| Formula | Symmetry | System | Theory | Remark | Result |
|---|---|---|---|---|---|
| GaBNSb | P3m1, no. 156 | (0001) in-plane biaxial strain of +2.4% | DFT-r2SCAN | doubtful | Drude plasma energy (mean over directions) 2.652 eV; Drude plasma energy (in the basal plane) 2.985 eV; resistivity times mean free path, ρλ (along c) 91.70 10⁻¹⁶ Ω m² |
| TiZr<sub>2</sub>V | F-43m, no. 216 | - | DFT (LDA) | doubtful | Drude plasma energy (mean over directions) 5.088 eV; resistivity times mean free path, ρλ (mean over directions) 6.220 10⁻¹⁶ Ω m² |
| Nb<sub>3</sub>MoRu<sub>2</sub> | P4/mmm, no. 123 | - | DFT-r2SCAN | - | Drude plasma energy (mean over directions) 3.741 eV; Drude plasma energy (in the basal plane) 3.940 eV; Drude plasma energy (along c) 3.306 eV; resistivity times mean free path, ρλ (mean over directions) 14.08 10⁻¹⁶ Ω m²; resistivity times mean free path, ρλ (in the basal plane) 12.80 10⁻¹⁶ Ω m²; resistivity times mean free path, ρλ (along c) 17.60 10⁻¹⁶ Ω m² |
| Ca<sub>2</sub>MgSnN | P4/mmm, no. 123 | - | DFT-r2SCAN | - | Drude plasma energy (mean over directions) 3.389 eV; Drude plasma energy (in the basal plane) 2.178 eV; Drude plasma energy (along c) 4.997 eV; resistivity times mean free path, ρλ (mean over directions) 26.06 10⁻¹⁶ Ω m²; resistivity times mean free path, ρλ (in the basal plane) 47.34 10⁻¹⁶ Ω m²; resistivity times mean free path, ρλ (along c) 13.72 10⁻¹⁶ Ω m² |
| In3TeIS | P3m1 | on the lattice of In3TeSeS | DFT-PBEsol | - | Drude plasma energy (mean over directions) 4.335 eV; Drude plasma energy (in the basal plane) 4.581 eV; Drude plasma energy (along c) 3.794 eV; resistivity times mean free path, ρλ (mean over directions) 17.94 10⁻¹⁶ Ω m²; resistivity times mean free path, ρλ (in the basal plane) 16.34 10⁻¹⁶ Ω m²; resistivity times mean free path, ρλ (along c) 22.30 10⁻¹⁶ Ω m² |
| WRh<sub>2</sub>Al | P4/mmm, no. 123 | - | r2SCAN+rVV10 | - | Drude plasma energy (mean over directions) 5.398 eV; Drude plasma energy (in the basal plane) 5.434 eV; Drude plasma energy (along c) 5.326 eV; resistivity times mean free path, ρλ (mean over directions) 13.86 10⁻¹⁶ Ω m²; resistivity times mean free path, ρλ (in the basal plane) 13.39 10⁻¹⁶ Ω m²; resistivity times mean free path, ρλ (along c) 14.89 10⁻¹⁶ Ω m² |
| MgLaNiSi<sub>2</sub> | I-4m2, no. 119 | - | DFT-r2SCAN | doubtful | Drude plasma energy (mean over directions) 3.679 eV; Drude plasma energy (in the basal plane) 3.867 eV |
| MoAl<sub>3</sub>Cu<sub>2</sub> | P4/mmm, no. 123 | - | DFT-r2SCAN | - | Drude plasma energy (mean over directions) 6.346 eV; Drude plasma energy (in the basal plane) 6.128 eV; Drude plasma energy (along c) 6.763 eV; resistivity times mean free path, ρλ (mean over directions) 8.298 10⁻¹⁶ Ω m²; resistivity times mean free path, ρλ (in the basal plane) 8.813 10⁻¹⁶ Ω m²; resistivity times mean free path, ρλ (along c) 7.430 10⁻¹⁶ Ω m² |
| ScTiCo4 | F-43m | - | DFT-PBEsol | - | Drude plasma energy (mean over directions) 3.161 eV; resistivity times mean free path, ρλ (mean over directions) 10.84 10⁻¹⁶ Ω m²; Poisson's ratio (Hill average) 0.295; longitudinal speed of sound in a polycrystal 6.699 km/s; transverse speed of sound in a polycrystal 3.613 km/s; elastic Debye temperature 521.1 K |
| Sr<sub>2</sub>PdAgN | P4/mmm, no. 123 | - | DFT-PBEsol | doubtful | Drude plasma energy (mean over directions) 3.212 eV |
| HfNi<sub>2</sub>P<sub>2</sub> | P-3m1, no. 164 | - | DFT-r2SCAN | - | Drude plasma energy (mean over directions) 5.393 eV; Drude plasma energy (in the basal plane) 5.256 eV; Drude plasma energy (along c) 5.656 eV; resistivity times mean free path, ρλ (mean over directions) 8.193 10⁻¹⁶ Ω m²; resistivity times mean free path, ρλ (in the basal plane) 8.572 10⁻¹⁶ Ω m²; resistivity times mean free path, ρλ (along c) 7.527 10⁻¹⁶ Ω m² |
| RuRh2Zn | I-4m2 | - | DFT-r2SCAN | doubtful | Drude plasma energy (mean over directions) 5.208 eV; Drude plasma energy (in the basal plane) 5.826 eV |